r²SCAN+rVV10 gives a C atom (in C10H29N4Ta; bonded to 3 H and N; one of 6 alike) of reacted Ta(NtBu)(NMe2)3 (turned into C10H29N4Ta (with H2 from the slab, on O)) on α-cristobalite SiO2(101) with 4.9 single silanols per nm² (coverage 0.61 per nm²) (remark: other products may be lower) a distance from C to its nearest bonded H neighbour of 1.09 angstrom, a longest C-H bond distance of 1.10 angstrom, a C–N bond length of 1.45 angstrom and a vertical offset Δz from the highest non-H atom of the pre-adsorption surface of 4.8 angstrom.
r²SCAN+rVV10 gives a C atom (in C4H12N2Si; bonded to 3 H and N; C-N 1.48 Å; one of 2 alike) of reacted SiH2(NMe2)2 (split into C4H12N2Si (on O and Ru) and 2 × H (on Ru)) on Ru(0001)-(2×2) with 0.25 ML of O in hcp sites (coverage 0.99 per nm²) (remark: other products may be lower) a distance from C to its nearest bonded H neighbour of 1.09 angstrom, a longest C-H bond distance of 1.10 angstrom and a vertical offset Δz from the highest non-H atom of the pre-adsorption surface of 1.7 angstrom.